Relaxed structures from a DFT study of Sc on Si's site next to vanadium (V, which isn't a vacancy) on Si's site in SiC (P63mc)

They can include metastable forms and reference structures, such as a clean host or a free molecule. Learned potentials proposed many of the starting structures, and made any amorphous part.

A periodic cell (C200ScSi198V), relaxed in r2SCAN:
400
Lattice="15.3893 0 0 -7.6947 13.3275 0 0 0 20.1545" pbc="T T T"
Si 6.155 0 -0.001
Si 4.616 2.666 -0.002
Si 7.695 2.666 0
Si 10.771 2.666 -0.002
Si -3.079 5.332 -0.002
Si 9.233 5.331 -0.001
Si -4.617 7.996 0
Si -6.156 10.662 -0.002
Si -3.079 10.663 -0.001
C -0.001 0 1.889
C 3.077 0.001 1.889
C 6.154 0 1.89
C 9.233 0.001 1.887
C 12.309 0.001 1.886
C 1.538 2.667 1.889
C 4.616 2.666 1.889
C 7.694 2.667 1.889
C 10.771 2.666 1.889
C 13.847 2.667 1.887
C -3.079 5.332 1.889
C -0.002 5.333 1.886
C 3.078 5.333 1.884
C 6.156 5.332 1.887
C 9.233 5.332 1.889
C -4.618 7.996 1.889
C -1.54 7.997 1.887
C 1.538 7.997 1.886
C 4.616 7.997 1.886
C 7.694 7.996 1.887
C -6.157 10.663 1.889
C -3.079 10.663 1.89
C 0 10.662 1.885
C 3.077 10.662 1.886
C 6.154 10.661 1.884
Si -0.004 1.78 2.509
Si 3.079 1.776 2.517
Si 6.156 1.778 2.518
Si 9.232 1.777 2.519
Si 12.309 1.778 2.517
Si -1.541 4.444 2.517
Si 1.538 4.448 2.508
Si 4.616 4.445 2.514
Si 7.694 4.443 2.519
Si 10.771 4.443 2.519
Si -3.079 7.109 2.518
Si -0.001 7.11 2.516
Si 3.077 7.11 2.515
Si 6.155 7.109 2.517
Si 9.233 7.108 2.519
Si -4.617 9.773 2.518
Si -1.538 9.774 2.515
Si 1.538 9.774 2.516
Si 4.615 9.773 2.515
Si 7.692 9.773 2.514
Si -6.154 12.439 2.517
Si -3.08 12.44 2.52
Si 0.001 12.438 2.515
Si 3.076 12.439 2.516
Si 6.151 12.437 2.508
C -0.005 1.78 4.407
C 3.077 1.777 4.419
C 6.155 1.778 4.412
C 9.232 1.777 4.415
C 12.309 1.778 4.414
C -1.54 4.444 4.414
C 4.616 4.447 4.408
C 7.694 4.443 4.415
C 10.771 4.443 4.415
C 1.538 4.453 4.403
C -3.078 7.109 4.415
C 0 7.11 4.411
C 3.077 7.111 4.411
C 6.154 7.109 4.412
C 9.233 7.109 4.415
C -4.618 9.773 4.412
C -1.535 9.773 4.407
C 1.539 9.773 4.412
C 4.614 9.773 4.411
C 7.69 9.772 4.408
C -6.156 12.44 4.419
C -3.08 12.441 4.421
C 0.003 12.437 4.407
C 3.076 12.438 4.411
C 6.146 12.435 4.403
Si 6.163 -0.001 5.032
Si 9.233 -0.001 5.035
Si 12.305 0 5.033
Si 1.536 2.677 5.003
Si 4.62 2.674 5.031
Si 7.694 2.666 5.04
Si 10.769 2.667 5.038
Si 13.844 2.669 5.036
Si -3.08 5.334 5.038
Si -0.003 5.337 5.033
Si 3.08 5.337 5.033
Si 6.156 5.334 5.036
Si 9.232 5.332 5.039
Si -4.618 7.997 5.04
Si -1.538 7.998 5.035
Si 1.539 7.998 5.036
Si 4.616 7.997 5.035
Si 7.692 7.995 5.036
Si -3.073 10.656 5.032
Si 0.001 10.661 5.036
Si 3.076 10.662 5.036
Si 6.152 10.657 5.033
Si 9.228 10.655 5.031
Si 7.683 13.325 5.003
Si 3.077 0.001 5.053
C 1.532 2.747 6.895
C 4.622 2.681 6.91
C 7.695 2.666 6.929
C 10.769 2.666 6.928
C 13.843 2.67 6.929
C -3.08 5.334 6.928
C -0.006 5.344 6.923
C 3.081 5.342 6.924
C 6.157 5.336 6.924
C 9.232 5.332 6.928
C -4.617 7.996 6.929
C -1.535 7.996 6.922
C 1.54 7.998 6.925
C 4.615 7.998 6.924
C 7.691 7.993 6.924
C -3.061 10.646 6.909
C 9.223 10.65 6.91
C 0.004 10.66 6.924
C 3.077 10.661 6.925
C 6.148 10.654 6.923
C -1.516 13.321 6.909
C 1.541 13.325 6.922
C 4.603 13.326 6.923
C 7.621 13.293 6.895
C -4.577 13.305 6.987
V 1.477 0.925 7.501
Si 4.683 0.918 7.566
Si 7.705 0.887 7.563
Si 10.764 0.889 7.56
Si 13.814 0.898 7.568
Si -0.026 3.581 7.568
Si 3.1 3.571 7.558
Si 6.162 3.564 7.562
Si 9.232 3.556 7.561
Si 12.301 3.56 7.56
Si -1.544 6.227 7.56
Si 1.539 6.225 7.559
Si 4.622 6.225 7.559
Si 7.694 6.22 7.559
Si 10.77 6.22 7.561
Si -3.071 8.876 7.563
Si 0.001 8.885 7.558
Si 3.077 8.886 7.558
Si 6.154 8.878 7.559
Si 9.228 8.874 7.562
Si -4.609 11.478 7.566
Si -1.535 11.549 7.555
Si 1.539 11.549 7.558
Si 4.612 11.548 7.559
Si 7.691 11.523 7.558
C 1.286 1.034 9.315
C 4.82 0.996 9.386
C 3.083 3.556 9.45
C -4.608 11.321 9.385
C 7.695 11.545 9.45
C 7.739 0.887 9.456
C 10.771 0.89 9.453
C 13.799 0.891 9.457
C -0.028 3.597 9.457
C 6.176 3.59 9.456
C 9.236 3.557 9.454
C 12.305 3.558 9.454
C -1.541 6.22 9.453
C 1.54 6.222 9.454
C 4.618 6.223 9.454
C 7.695 6.219 9.453
C 10.771 6.216 9.454
C -3.054 8.848 9.456
C 9.212 8.85 9.456
C 0.004 8.883 9.454
C 3.079 8.885 9.453
C 6.153 8.882 9.454
C -1.535 11.549 9.451
C 1.543 11.548 9.454
C 4.615 11.549 9.454
Sc 3.06 0.01 9.968
Si 6.195 0.01 10.074
Si 1.511 2.732 10.068
Si 4.654 2.683 10.076
Si 7.701 2.667 10.077
Si 10.769 2.666 10.079
Si 13.836 2.674 10.082
Si -3.08 5.334 10.079
Si 3.081 5.339 10.08
Si 6.164 5.344 10.081
Si 9.233 5.331 10.078
Si -0.009 5.355 10.084
Si -1.53 7.986 10.082
Si 1.541 7.999 10.079
Si 4.615 7.998 10.079
Si 7.688 7.983 10.081
Si 10.774 7.991 10.077
Si -3.067 10.623 10.074
Si 9.237 10.621 10.076
Si 0.002 10.661 10.077
Si 3.077 10.659 10.079
Si 6.151 10.655 10.08
Si 1.553 13.325 10.082
Si 4.592 13.324 10.084
Si 7.623 13.319 10.068
C 0 0 11.956
C 6.16 -0.001 11.969
C -1.541 2.667 11.967
C 1.539 2.666 11.956
C 4.619 2.668 11.968
C 7.695 2.666 11.967
C 10.772 2.665 11.967
C -3.078 5.332 11.967
C 0 5.336 11.971
C 3.079 5.332 11.967
C 6.156 5.335 11.97
C 9.233 5.331 11.967
C -4.617 7.996 11.967
C -1.535 7.995 11.971
C 1.54 7.997 11.968
C 4.617 7.997 11.968
C 7.692 7.994 11.97
C -3.074 10.659 11.969
C 0.001 10.661 11.968
C 3.078 10.661 11.968
C 6.156 10.661 11.967
C 9.232 10.659 11.968
C 1.543 13.325 11.971
C 4.612 13.325 11.971
C 3.076 0.001 12.114
Si 0 1.777 12.593
Si 3.082 1.768 12.613
Si 6.155 1.774 12.598
Si 9.232 1.776 12.598
Si 12.309 1.777 12.598
Si -1.54 4.445 12.598
Si 1.539 4.445 12.597
Si 4.619 4.441 12.599
Si 7.694 4.442 12.598
Si 10.772 4.443 12.597
Si -3.077 7.11 12.598
Si 0.001 7.111 12.603
Si 3.078 7.109 12.599
Si 6.155 7.108 12.602
Si 9.234 7.109 12.598
Si -4.615 9.775 12.598
Si -1.539 9.774 12.6
Si 1.538 9.774 12.598
Si 4.616 9.773 12.599
Si 7.697 9.772 12.599
Si -6.146 12.44 12.613
Si -3.083 12.442 12.612
Si -0.001 12.439 12.6
Si 3.076 12.437 12.603
Si 6.154 12.438 12.597
C 0.002 1.776 14.491
C 3.077 1.795 14.512
C 6.154 1.776 14.496
C 9.233 1.777 14.494
C 12.311 1.777 14.493
C -1.539 4.443 14.493
C 1.538 4.444 14.492
C 4.618 4.445 14.495
C 7.695 4.443 14.494
C 10.772 4.443 14.493
C -3.078 7.108 14.494
C 0.001 7.109 14.497
C 3.078 7.109 14.494
C 6.155 7.108 14.496
C 9.234 7.108 14.494
C -4.617 9.775 14.496
C -1.537 9.771 14.496
C 1.539 9.773 14.494
C 4.616 9.773 14.494
C 7.693 9.771 14.495
C -6.172 12.43 14.512
C -3.064 12.431 14.513
C 0.003 12.438 14.496
C 3.078 12.438 14.497
C 6.154 12.439 14.492
Si 3.078 0 15.105
Si 9.233 0 15.117
Si 12.311 0 15.116
Si -1.538 2.665 15.114
Si 1.54 2.669 15.121
Si 4.617 2.669 15.122
Si 7.693 2.665 15.116
Si 10.772 2.666 15.115
Si -3.079 5.332 15.115
Si 0 5.332 15.116
Si 3.079 5.331 15.115
Si 6.156 5.331 15.117
Si 9.233 5.331 15.115
Si -4.617 7.999 15.116
Si -1.539 7.997 15.117
Si 1.539 7.997 15.117
Si 4.617 7.997 15.117
Si 7.694 7.996 15.117
Si -3.075 10.661 15.122
Si 0 10.662 15.117
Si 3.078 10.662 15.117
Si 6.156 10.662 15.115
Si 9.23 10.66 15.122
Si -1.537 13.325 15.122
Si 7.692 13.325 15.121
C 3.077 0 17.004
C 6.158 0.002 17.012
C 9.233 0.001 17.007
C 12.311 0.001 17.005
C 15.386 0.002 17.01
C -1.54 2.666 17.005
C 1.536 2.667 17.01
C 4.619 2.667 17.011
C 7.695 2.666 17.007
C 10.772 2.666 17.005
C -3.079 5.331 17.005
C -0.001 5.331 17.005
C 3.077 5.331 17.005
C 6.156 5.331 17.006
C 9.233 5.331 17.005
C -4.617 7.996 17.007
C -1.54 7.996 17.007
C 1.539 7.997 17.006
C 4.616 7.997 17.005
C 7.695 7.996 17.006
C -3.078 10.659 17.012
C 0 10.662 17.007
C 3.077 10.662 17.006
C 6.155 10.663 17.005
C 9.233 10.659 17.011
Si 1.539 0.888 17.634
Si 4.616 0.888 17.635
Si 7.695 0.89 17.638
Si 10.772 0.889 17.634
Si 13.849 0.89 17.636
Si -0.002 3.554 17.636
Si 3.078 3.554 17.635
Si 6.156 3.554 17.638
Si 9.233 3.555 17.635
Si 12.311 3.555 17.634
Si -1.54 6.22 17.634
Si 1.538 6.22 17.634
Si 4.617 6.22 17.634
Si 7.695 6.22 17.635
Si 10.772 6.22 17.635
Si -3.079 8.885 17.638
Si -0.001 8.885 17.635
Si 3.077 8.885 17.635
Si 6.156 8.885 17.634
Si 9.234 8.884 17.637
Si -4.617 11.552 17.635
Si -1.54 11.551 17.637
Si 1.538 11.551 17.635
Si 4.616 11.551 17.634
Si 7.695 11.551 17.635
C 1.538 0.889 19.532
C 4.616 0.889 19.532
C 7.694 0.89 19.534
C 10.772 0.89 19.53
C 13.849 0.89 19.532
C -0.002 3.555 19.532
C 3.077 3.555 19.532
C 6.156 3.555 19.533
C 9.233 3.555 19.531
C 12.31 3.555 19.53
C -1.54 6.22 19.53
C 1.538 6.22 19.53
C 4.617 6.22 19.53
C 7.695 6.22 19.531
C 10.772 6.22 19.531
C -3.079 8.885 19.533
C -0.001 8.885 19.53
C 3.077 8.885 19.53
C 6.155 8.885 19.53
C 9.233 8.885 19.533
C -4.617 11.551 19.532
C -1.539 11.551 19.533
C 1.539 11.551 19.53
C 4.616 11.551 19.53
C 7.694 11.551 19.532
Si 3.078 5.332 20.15
Si 6.154 10.662 20.15
Si -0.001 0 20.151
Si 3.077 0 20.152
Si 9.233 0.001 20.152
Si 12.309 0.001 20.151
Si 1.538 2.666 20.151
Si 13.848 2.667 20.152
Si -0.002 5.332 20.151
Si 6.156 5.332 20.152
Si -1.54 7.997 20.152
Si 1.538 7.997 20.151
Si 4.616 7.997 20.151
Si 7.694 7.996 20.152
Si 0 10.662 20.152
Si 3.077 10.663 20.151

A periodic cell (C200ScSi198V, charge -1, net moment 1 μB), relaxed in r2SCAN:
400
Lattice="15.3893 0 0 -7.6947 13.3275 0 0 0 20.1545" pbc="T T T"
Si 0 0 0
Si 3.077 0 0.001
Si 6.155 0 0.001
Si 9.234 0.001 -0.001
Si 12.31 0.001 0
Si -1.541 2.666 0.001
Si 1.539 2.665 0
Si 4.617 2.665 0.001
Si 7.695 2.666 0.001
Si 10.772 2.666 0
Si -3.079 5.331 -0.001
Si -0.001 5.331 -0.002
Si 6.156 5.331 -0.001
Si 9.233 5.331 -0.001
Si -4.617 7.996 0
Si 7.695 7.996 -0.002
Si -6.156 10.663 0
Si -3.079 10.662 0
C -0.001 0 1.889
C 3.077 0 1.889
C 6.155 -0.001 1.889
C 9.234 0 1.887
C 12.309 0.001 1.887
C -1.54 2.666 1.888
C 1.539 2.666 1.889
C 4.616 2.665 1.889
C 7.695 2.666 1.889
C 10.772 2.666 1.889
C -3.078 5.33 1.887
C -0.001 5.331 1.886
C 3.078 5.332 1.885
C 6.156 5.331 1.886
C 9.233 5.33 1.888
C -4.617 7.995 1.887
C -1.538 7.995 1.884
C 1.539 7.996 1.886
C 4.616 7.996 1.885
C 7.694 7.995 1.886
C -6.157 10.662 1.888
C -3.078 10.662 1.889
C 0.001 10.661 1.884
C 3.077 10.662 1.886
C 6.153 10.661 1.884
Si -0.001 1.778 2.518
Si 3.078 1.775 2.522
Si 6.156 1.777 2.52
Si 9.233 1.777 2.52
Si 12.311 1.777 2.52
Si -1.539 4.443 2.519
Si 1.539 4.444 2.516
Si 4.616 4.444 2.516
Si 7.694 4.442 2.52
Si 10.772 4.442 2.52
Si -3.077 7.107 2.517
Si 0.001 7.108 2.517
Si 3.078 7.108 2.517
Si 6.154 7.107 2.516
Si 9.233 7.107 2.518
Si -4.618 9.772 2.517
Si -1.536 9.772 2.513
Si 1.539 9.773 2.517
Si 4.615 9.773 2.516
Si 7.692 9.772 2.514
Si -6.155 12.44 2.522
Si -3.08 12.44 2.522
Si 0.001 12.438 2.516
Si 3.077 12.439 2.518
Si 6.153 12.438 2.516
C -0.001 1.779 4.409
C 3.077 1.775 4.417
C 6.156 1.776 4.412
C 9.233 1.776 4.415
C 12.311 1.777 4.415
C -1.538 4.443 4.413
C 1.54 4.447 4.406
C 4.616 4.445 4.407
C 7.694 4.442 4.414
C 10.773 4.442 4.415
C -3.075 7.106 4.409
C 0.002 7.107 4.41
C 3.078 7.108 4.411
C 6.153 7.106 4.408
C 9.233 7.107 4.412
C -4.618 9.772 4.409
C -1.533 9.769 4.403
C 1.54 9.772 4.411
C 4.613 9.772 4.409
C 7.688 9.77 4.404
C -6.156 12.439 4.418
C -3.08 12.439 4.417
C 0.003 12.436 4.407
C 3.077 12.438 4.412
C 6.15 12.437 4.406
Si 15.382 0 5.029
Si -1.538 2.666 5.039
Si 1.538 2.672 5.031
Si 4.617 2.67 5.033
Si 7.693 2.664 5.041
Si 10.772 2.665 5.04
Si -3.076 5.331 5.038
Si 0.002 5.332 5.036
Si 3.078 5.332 5.036
Si 6.154 5.331 5.036
Si 9.233 5.331 5.039
Si -4.613 7.995 5.033
Si -1.535 7.995 5.034
Si 1.54 7.996 5.036
Si 4.616 7.996 5.036
Si 7.69 7.994 5.031
Si -3.07 10.655 5.024
Si 0.002 10.66 5.035
Si 3.077 10.661 5.036
Si 6.151 10.66 5.032
Si 9.224 10.657 5.029
Si -1.534 13.324 5.033
Si 1.539 13.325 5.037
Si 4.615 13.326 5.038
Si 3.077 0 5.061
C 12.306 -0.001 6.924
C 15.372 0.001 6.901
C -1.539 2.668 6.927
C 1.537 2.682 6.906
C 4.618 2.678 6.909
C 7.694 2.665 6.929
C 10.772 2.665 6.928
C -3.075 5.33 6.925
C 0.002 5.334 6.922
C 3.079 5.333 6.924
C 6.155 5.333 6.923
C 9.234 5.331 6.927
C -4.608 7.991 6.917
C -1.532 7.992 6.92
C 1.542 7.996 6.924
C 4.616 7.996 6.924
C 7.687 7.99 6.912
C -3.059 10.646 6.896
C 9.213 10.649 6.912
C 0.003 10.658 6.922
C 3.076 10.66 6.924
C 6.146 10.659 6.918
C -1.526 13.319 6.909
C 1.541 13.325 6.924
C 3.075 0.001 6.97
Si 9.233 8.861 7.544
Si -4.61 11.503 7.52
Si 7.676 11.563 7.546
Si 1.494 0.914 7.552
Si 4.657 0.91 7.556
Si 7.699 0.885 7.561
Si 10.771 0.887 7.559
Si 13.841 0.89 7.562
Si 0 3.561 7.561
Si 3.078 3.553 7.553
Si 6.155 3.559 7.561
Si 9.233 3.554 7.56
Si 12.312 3.554 7.559
Si -1.535 6.219 7.557
Si 1.541 6.219 7.557
Si 4.617 6.22 7.557
Si 7.692 6.22 7.557
Si 10.777 6.217 7.559
Si -3.069 8.877 7.555
Si 0.003 8.883 7.557
Si 3.079 8.885 7.557
Si 6.156 8.885 7.554
Si -1.537 11.548 7.552
Si 1.539 11.549 7.557
Si 4.611 11.55 7.558
C -4.565 11.28 9.335
C 1.339 1.008 9.375
C 4.806 0.994 9.379
C 3.078 3.554 9.449
C 9.24 8.761 9.407
C -1.523 11.548 9.45
C 7.597 11.613 9.418
C 7.734 0.887 9.455
C 10.767 0.891 9.453
C 13.793 0.908 9.456
C -0.02 3.593 9.456
C 6.172 3.588 9.455
C 9.235 3.556 9.453
C 12.306 3.557 9.453
C -1.535 6.216 9.452
C 1.542 6.222 9.453
C 4.617 6.223 9.453
C 7.691 6.215 9.453
C 10.786 6.198 9.453
C -3.043 8.84 9.451
C 0.009 8.881 9.453
C 3.079 8.885 9.453
C 6.155 8.886 9.451
C 1.54 11.549 9.453
C 4.593 11.551 9.454
V 9.208 10.633 10.032
Sc -4.63 13.298 9.988
Si 6.185 0.014 10.068
Si 9.245 0 10.078
Si 12.292 0.003 10.079
Si 15.341 0.041 10.067
Si 1.51 2.687 10.068
Si 4.643 2.679 10.067
Si 7.697 2.668 10.073
Si 10.771 2.667 10.075
Si 13.842 2.677 10.076
Si -3.072 5.326 10.076
Si -0.003 5.343 10.079
Si 3.08 5.328 10.074
Si 6.16 5.341 10.078
Si 9.236 5.331 10.074
Si -4.601 7.975 10.071
Si -1.522 7.979 10.078
Si 1.544 7.995 10.077
Si 4.617 7.997 10.076
Si 7.692 7.985 10.077
Si -3.041 10.61 10.079
Si 0.006 10.66 10.076
Si 3.07 10.66 10.078
Si 6.136 10.667 10.076
C -0.006 0.008 11.969
C 6.159 -0.001 11.967
C 12.306 0 11.97
C -1.541 2.671 11.968
C 1.538 2.67 11.968
C 4.618 2.668 11.967
C 7.695 2.666 11.966
C 10.772 2.667 11.966
C -3.076 5.332 11.968
C 0.001 5.336 11.97
C 3.079 5.332 11.967
C 6.156 5.335 11.969
C 9.234 5.333 11.965
C -4.614 7.997 11.966
C -1.533 7.995 11.97
C 1.541 7.997 11.968
C 4.617 7.998 11.967
C 7.692 7.996 11.969
C -3.072 10.66 11.972
C 0.002 10.661 11.968
C 3.075 10.661 11.969
C 6.15 10.663 11.969
C 9.224 10.671 12.036
C 1.541 13.326 11.97
C 3.079 0.003 12.133
Si 0.001 1.78 12.598
Si 3.078 1.773 12.615
Si 6.152 1.776 12.595
Si 9.232 1.777 12.595
Si 12.312 1.778 12.595
Si -1.537 4.445 12.597
Si 1.539 4.441 12.597
Si 4.618 4.44 12.596
Si 7.694 4.443 12.594
Si 10.773 4.444 12.594
Si -3.076 7.11 12.596
Si 0.003 7.108 12.601
Si 3.079 7.107 12.596
Si 6.156 7.109 12.599
Si 9.235 7.112 12.594
Si -4.618 9.78 12.596
Si -1.538 9.773 12.601
Si 1.538 9.773 12.598
Si 4.615 9.775 12.598
Si 7.692 9.774 12.605
Si -3.083 12.445 12.617
Si -0.002 12.441 12.596
Si 3.077 12.439 12.6
Si 6.157 12.443 12.597
Si -6.152 12.452 12.628
C 0 1.78 14.499
C 3.078 1.798 14.518
C 6.154 1.777 14.496
C 9.233 1.778 14.493
C 12.311 1.778 14.494
C -1.539 4.444 14.495
C 1.538 4.447 14.495
C 4.618 4.446 14.495
C 7.695 4.443 14.492
C 10.772 4.444 14.492
C -3.077 7.109 14.494
C 0.001 7.109 14.497
C 3.078 7.109 14.493
C 6.155 7.108 14.495
C 9.233 7.11 14.493
C -4.614 9.774 14.501
C -1.536 9.771 14.498
C 1.539 9.773 14.495
C 4.614 9.774 14.495
C 7.684 9.769 14.506
C -6.174 12.441 14.53
C -3.063 12.43 14.519
C 0.003 12.439 14.495
C 3.077 12.439 14.496
C 6.152 12.44 14.497
Si 3.077 0.004 15.109
Si 9.233 0 15.115
Si 12.311 0.001 15.115
Si 15.384 0.002 15.127
Si -1.538 2.667 15.116
Si 1.539 2.671 15.123
Si 4.616 2.67 15.122
Si 7.693 2.665 15.114
Si 10.772 2.666 15.114
Si -3.078 5.332 15.114
Si 0.001 5.332 15.116
Si 3.078 5.331 15.115
Si 6.155 5.332 15.114
Si 9.233 5.333 15.113
Si -4.616 8 15.116
Si -1.538 7.997 15.116
Si 1.54 7.997 15.116
Si 4.616 7.997 15.115
Si 7.692 7.997 15.118
Si -3.074 10.661 15.125
Si 0 10.663 15.116
Si 3.077 10.662 15.116
Si 6.152 10.663 15.119
Si 9.228 10.663 15.119
Si -1.537 13.326 15.123
C 3.078 0.002 17.009
C 6.159 0.002 17.013
C 9.233 0.002 17.006
C 12.31 0.002 17.007
C 15.384 0.004 17.016
C -1.541 2.667 17.008
C 1.536 2.668 17.013
C 4.62 2.668 17.013
C 7.695 2.667 17.006
C 10.772 2.667 17.005
C -3.079 5.332 17.005
C -0.001 5.331 17.007
C 3.078 5.331 17.006
C 6.156 5.331 17.006
C 9.233 5.331 17.004
C -4.617 7.996 17.008
C -1.54 7.996 17.007
C 1.539 7.997 17.006
C 4.616 7.997 17.006
C 7.695 7.995 17.008
C -3.078 10.659 17.014
C 0 10.663 17.007
C 3.077 10.663 17.006
C 6.153 10.664 17.009
C 9.233 10.66 17.012
Si 1.539 0.889 17.637
Si 4.616 0.889 17.637
Si 7.695 0.89 17.638
Si 10.772 0.89 17.635
Si 13.848 0.891 17.64
Si -0.002 3.555 17.638
Si 3.078 3.554 17.637
Si 6.157 3.554 17.638
Si 9.233 3.555 17.634
Si 12.31 3.555 17.635
Si -1.54 6.22 17.635
Si 1.539 6.219 17.634
Si 4.617 6.22 17.634
Si 7.695 6.219 17.635
Si 10.772 6.22 17.635
Si -3.079 8.885 17.638
Si 0 8.885 17.634
Si 3.078 8.886 17.634
Si 6.156 8.886 17.635
Si 9.234 8.885 17.638
Si -4.618 11.552 17.636
Si -1.54 11.552 17.638
Si 1.538 11.552 17.635
Si 4.616 11.552 17.636
Si 7.694 11.552 17.637
C 1.539 0.889 19.534
C 4.617 0.889 19.534
C 7.695 0.89 19.533
C 10.772 0.89 19.531
C 13.848 0.89 19.535
C -0.002 3.554 19.533
C 3.078 3.555 19.533
C 6.157 3.554 19.533
C 9.233 3.554 19.531
C 12.31 3.554 19.531
C -1.54 6.219 19.53
C 1.538 6.22 19.53
C 4.617 6.22 19.53
C 7.695 6.219 19.531
C 10.772 6.219 19.531
C -3.078 8.884 19.533
C 0 8.885 19.53
C 3.078 8.885 19.53
C 6.155 8.885 19.53
C 9.233 8.884 19.533
C -4.617 11.551 19.533
C -1.539 11.551 19.533
C 1.539 11.552 19.53
C 4.615 11.552 19.531
C 7.694 11.551 19.533
Si 3.078 5.331 20.152
Si -1.539 7.996 20.152
Si 1.539 7.997 20.152
Si 4.617 7.996 20.152
Si 0 10.662 20.152
Si 3.077 10.663 20.152
Si 6.155 10.662 20.152
